Computed values

We ran optB86b-vdW on NaBiPd2F8 (I422) and found that its cell volume per atom is 13.9 Å3/atom. We ran DFT-r2SCAN on Y2PdGa (P21/m) and found that its intrinsic coherence length ξ$_0$ from r²SCAN is 1286 nm, its intrinsic London penetration depth calculated with r²SCAN is 83 nm, its r2SCAN-calculated λ × mean-squared phonon energy is 77 meV² and its logarithmic average phonon frequency ω$_{log}$ in r2SCAN is 11.2 meV. We ran DFT-r2SCAN on NaCl-type ZnSe and found that its root-mean-square band velocity at E$_F$ is 3.98 10⁵ m/s, its plasma frequency along the a axis is 2.40 eV, its b-axis plasma frequency is 2.40 eV and its ω$_p$,c is 2.40 eV. When GaSi$_2$As (I-42d) is calculated with r²SCAN+rVV10, the theoretical density is 3.91 g/cm³, the formation energy with respect to competing phases is 223 meV atom⁻¹ and the cohesive energy is 3.93 eV atom⁻¹. When LuMoO$_4$ (P-1) is calculated with DFT-r2SCAN, the calculated Kane energy E$_P$ of the lowest direct interband transition is 0.11 eV. We ran DFT-r2SCAN on the (10-3) surface of Sr4BiO7 (P21) and found that its γ$_{surf}$ is 0.82 J m-2. When Sn(PO$_4$)F (Pnma) is calculated with DFT-HSE06, the calculated bandgap energy is 4.96 eV. We ran DFT-r2SCAN on Ni$_8$Ir$_3$ (C2/m) and found that its formation energy from the elements is 0.04 eV atom⁻¹.